Computed values

According to PBE+D3(BJ), the neutral Se vacancy (site 4 of 4) in ordered Ta₀.₅Nb₀.₅WSe₄ (P6̄m2) (36-atom supercell) has a N(E) within ~0.4 eV of EF of 0.419 states/eV per atom.

At the HSEsol level, a two-dimensional (2D) nanosheet of S₃Ti (P2₁/m) (2L) shows a calculated E_gap of 1.08 eV. When bulk S3Ti (P21/m) is measured, the band gap is 1.3 eV.

At the MACE-MPA-0 (machine-learned potential) level, MgOsO3 (R-3c) shows an elastic modulus C44 of 62.28 GPa, a maximum phonon frequency at Γ (simulation cell) of 607.1 cm⁻¹, a Poisson's ratio (Voigt–Reuss–Hill average) of 0.374, an isotropic aggregate VP of 5.448 km s⁻¹, an aggregate shear-wave velocity VS of 2.443 km s⁻¹ and a ΘD (elastic) of 373.5 K.

At the PET-OMat-S (machine-learned potential) level, Si substituting for As (site 5 of 6) in In2AlAs3 (P3m1) (1 in 24) shows an energy of substitution of 1.31 eV.

According to revTPSS, a neutral P vacancy (next to 6 Y) in Y3TlP4 (Pm-3m) (32-atom cell) has a N(E) within ~0.4 eV of EF of 0.318 states/eV per atom.

At the BLYP level, a Mg₂Si(110) slab (Fm3̄m) (11.2 Å thick film) (remark: doubtful: it includes the strain energy of another functional's geometry) shows a surface formation energy of 0.62 J/m2.

According to hybrid DFT (HSE06), Cl₈CoLi₆ (I4/mmm) has a largest on-site spin moment of 2.652 μ_B.

At the DFT-PBE level, the (010) surface of Ga3PSb2 (Imm2) (12.7 Å film) shows an average nearest-neighbour interatomic distance of 2.488 Å, a distance between the top and bottom atomic planes of the slab of 11.04 Å and a shortest interatomic contact of 2.361 Å.

According to DFT-PBEsol, Co5Pt (P2/m) has a ΔEf of 0.01 eV/atom.

According to DFT-PBE, a Ru₂ScSi₂Ta(100) slab (Pmn2₁) (4.0 Å thick film) has a N(E) within ~0.2 eV of EF of 0.702 states/eV per atom.

According to DFT-PBEsol, an AsMn(100) slab (Pnma) (8.1 Å thick film) has a N(E) within ~0.2 eV of EF of 0.647 states/eV per atom, a spin polarization near the Fermi level of -20.05 % and a largest on-site spin moment of 3.169 μ_B.

According to DFT-PBE, InNi₂Re (Fm3̄m) has a lattice parameter a of 6.094 Å, a D_calc of 12.28 g/cm3, an average nearest-neighbour interatomic distance of 2.639 Å and a mean nearest-neighbour (NN) distance of rhenium for a coordination number of 8 of 2.639 Å.

According to DFT (LDA), the (111) surface plane of diamond (C) (hydrogen-terminated film, 6.2 Å thick) has an EA of 1.13 eV.

At the DFT-PBEsol level, a GeMn₃(111) slab (Pm3̄m) (4.1 Å thick film) shows a N(E) within ~0.2 eV of EF of 1.019 states/eV per atom, a spin polarization near the Fermi level of 30.17 % and a largest on-site spin moment of 0.852 μ_B.

At the DFT-PBEsol level, AsCuSiZr (P4/nmm) shows a ΔEf of -0.69 eV/atom.

According to DFT-PBEsol, an orthorhombic PdS₂(010) slab (Pbca) (5.6 Å thick film) has an average nearest-neighbour interatomic distance of 2.154 Å, a distance between the top and bottom atomic planes of the slab of 4.215 Å and a shortest interatomic contact of 2.097 Å.

According to rev-vdW-DF2, a thin film exposing the (001) face of Ba₂O₄Sn (around 13 angstroms thick, outermost barium swapped out for strontium) has a calculated direct gap Eg,dir of 2.709 eV.

At the HSE06+D3(BJ) level, an ordered Rb₀.₅K₀.₅H(112̄0) slab (R3̄m) (6.2 Å thick film) shows an EA of 0.87 eV.

According to DFT-PBE, the (001) surface of diamond-cubic Ge (Fd-3m) (10.0 Å film, hydrogen-capped) has a calculated E_gap of 1.12 eV.

At the DFT-PBEsol level, a RuSeTe(010) slab (Pmn2₁) (6.2 Å thick film) shows an average nearest-neighbour interatomic distance of 2.431 Å, a distance between the top and bottom atomic planes of the slab of 4.820 Å and a shortest interatomic contact of 2.342 Å.

According to rigid-ion Morse (force field), ordered Mg₀.₅Zn₀.₅Sc₂O₄ (F4̄3m) has a cell volume per atom of 11.9 Å3/atom.

According to DFT-PBEsol, a MnW(010) slab (Cmm2) (6.4 Å thick film) has a surface formation energy of 3.20 J/m2.

According to rev-vdW-DF2, a sheet of WSeS (C2/m) (1 layer) has a cleaving energy of 0.38 J/m2.

According to DFT-PBE, a CMo₃NTi(010) slab (Imm2) (8.5 Å thick film) (remark: doubtful: it includes the strain energy of another functional's geometry) has a surface formation energy of 2.02 J/m2.

At the PBE+D3(BJ) level, a two-dimensional (2D) nanosheet of BiSbSe₂Te (R3m) (3L) shows an ionization energy of 5.25 eV.

At the DFT-PBE level, an ordered Ga₀.₅Al₀.₅N(112̄0) slab (P3m1) (9.5 Å thick film) shows an average nearest-neighbour interatomic distance of 1.877 Å, a distance between the top and bottom atomic planes of the slab of 8.061 Å and a shortest interatomic contact of 1.804 Å.

According to DFT-PBE, the neutral Sc vacancy in ordered Sc₀.₅In₀.₅N (R3̄m) (biaxial ε∥ = +2% in (0001) ({111} in cubic indices), 28 atoms/cell) (remark: doubtful: the moment doesn't fit the electron count, so bands are partly filled on this k-mesh) has a calculated maximum bandgap in the neighbourhood of the Fermi energy of 1.860 eV and a calculated E_gap (HOMO-LUMO) of 0.000 eV.

According to DFT (r2SCAN), a C dopant on an As site in a sheet of AsB (1 out of 16) (remark: doubtful: it includes the strain energy of another functional's geometry) has an energy of substitution of 0.80 eV.

At the DFT (r2SCAN) level, In₆SSe₅ (Cm) (remark: doubtful: it includes the strain energy of another functional's geometry) shows a ΔEf of -0.64 eV/atom.

According to PET-MAD-S 1.6 (machine-learned potential), an AgAl(112̄0) slab (R3̄m) (8.8 Å thick film) has a surface formation energy of 1.07 J/m2.

According to DFT (r2SCAN), a (10-10) film of MoP (about 14 Å thick, with C for the outermost P) has a workfunction of 4.25 eV.

According to rigid-ion Morse (force field), a GeO₄Ti(100) slab (Cmmm) (12.8 Å thick film) has a surface formation energy of 1.84 J/m2.